anatase TiO₂ co-doped with 1 Be and 2 Sb on Ti sites per 16 formula units (most stable configuration found, fully relaxed cell, P1 symmetry) was studied in r²SCAN+rVV10 (remark: not checked against measurements), where its effective coordination number of Ti equals 5.8, its largest displacement of Ti from its ideal site equals 0.14 Å, its mean bond length of Be equals 1.566 Å, its shortest bond of Be equals 1.551 Å, its effective coordination number of Be equals 3 and its largest displacement of Be from its ideal site equals 0.88 Å.
Within r²SCAN+rVV10, Hf₀.₂₅Zr₀.₇₅O₂ with the monoclinic P21/c structure and 3.12% cationic substitution by Ti (0 GPa, Zr₂₄Hf₇TiO₆₄ quasirandom supercell, single configuration) is found to have an effective coordination number of Ti of 5.8, a mean bond length of Ti of 2.015 Å, an effective coordination number of Zr of 6.7, a mean bond length of Zr of 2.140 Å, an effective coordination number of Hf of 6.8 and a mean bond length of Hf of 2.129 Å.
orthorhombic antipolar Hf₀.₅Zr₀.₅O₂ (space group No. 61, Pbca) containing germanium on 3.12% and titanium on 3.12% of its cation sites (0 GPa, Hf₁₅Zr₁₅GeTiO₆₄ quasirandom supercell, single configuration) was studied in r²SCAN+rVV10, where its effective coordination number of Ti equals 6.2, its mean bond length of Ti equals 2.035 Å, its effective coordination number of O equals 3.4 and its mean bond length of O equals 2.125 Å.
antipolar o-HfO₂ (Pbca) with Ti substituted at 12.5% of the cation sites (polar-phase (001) in-plane lattice, ε∥ = +2%, this phase in its lowest-energy epitaxial orientation, single quasirandom Hf₂₈Ti₄O₆₄ supercell) was studied in r²SCAN+rVV10, where its effective coordination number of Ti equals 6.3, its mean bond length of Ti equals 2.051 Å, its effective coordination number of Hf equals 6.8, its mean bond length of Hf equals 2.143 Å, its effective coordination number of O equals 3.4 and its mean bond length of O equals 2.126 Å.